[r2SCAN] (001)-oriented TlTa2S4 surface (P21/m, monoclinic): ionization energy = 3.1 eV
[r2SCAN] (110)-oriented SrLaPSe surface (P4/mmm, tetragonal): ionization energy = 3.8 eV
[r2SCAN] InSiO2(AsO4) (C2), (100) surface: ionization energy = 8.4 eV
[r²SCAN+rVV10] BaO (baria) (P63/mmc, hexagonal), (0001)-oriented surface: ionization energy = 3.2 eV; vs experiment: BaO (Fm-3m): ionisation energy 5 eV (photoemission threshold)